Simulation summary

crystal  space group  case  functional  remark  minimum optical phonon frequency ω_min at the Γ point (imaginary modes negative) [cm^-1]
YBaCuFeO5  P4mm  [001] axis strained uniaxially by +2%  PET-OMat-S (machine-learned potential)  not the ground state  82.08